Calculated properties

1. Zr$_2$Fe$_5$SnB$_2$ in P4/mbm: r2SCAN bulk modulus 144 GPa
2. K2Mn7Fe4O20(OH)2 in P1: r²SCAN+U bulk modulus 149 GPa
3. Zr$_2$TiN in Immm: r2SCAN bulk modulus 148 GPa
4. Mg$_3$MnNi$_3$Rh in R-3m: r2SCAN bulk modulus 116 GPa
5. Cu$_3$Re$_2$O$_{10}$ in R-3m: r²SCAN+U bulk modulus 19 GPa
6. rhombohedral Ti6MnC6N in R-3: r2SCAN bulk modulus 263 GPa
7. ScV$_6$O$_8$ in I-42m: r2SCAN bulk modulus 167 GPa
8. MnRu$_2$ in Cmcm: r2SCAN bulk modulus 218 GPa
9. Cr$_3$GeTe$_3$ in P6$_3$/m: r2SCAN bulk modulus 42 GPa
10. NiOsO$_4$ in I4$_1$md: r²SCAN+U bulk modulus 193 GPa
11. CuNiO$_2$ in C2/m: r²SCAN+U bulk modulus 178 GPa
12. Cs2TlMnBr3Cl3 in I4/mmm: r²SCAN+rVV10 bulk modulus 26 GPa
13. Ti$_2$W$_2$C$_3$ in R-3m: r2SCAN bulk modulus 300 GPa
14. ZnIn2Te4 in I-4: r²SCAN+rVV10 bulk modulus 32 GPa
15. Mn$_3$Ni$_{14}$Be$_8$Si$_3$ in P4/mmm: r2SCAN bulk modulus 193 GPa
16. BaYCuFeO$_5$ in P4mm: r2SCAN bulk modulus 125 GPa
17. NbO$_2$I in Pnma: r²SCAN+D4 bulk modulus 40 GPa
18. BiMn$_3$O$_6$ in P-1: r2SCAN bulk modulus 159 GPa
19. Mn2Fe2GaGe in P3m1: r2SCAN bulk modulus 107 GPa
20. NaAlTe$_2$ in I-42d: r2SCAN bulk modulus 24 GPa
21. YScS$_3$ in Pnma: r2SCAN bulk modulus 81 GPa
22. MnTiO$_4$ in Pmn2$_1$: r²SCAN+U bulk modulus 237 GPa
23. TaV2O6 in Pc: r²SCAN+U bulk modulus 223 GPa
24. Hf$_3$W$_2$Tc$_4$Zn in P4mm: r2SCAN bulk modulus 214 GPa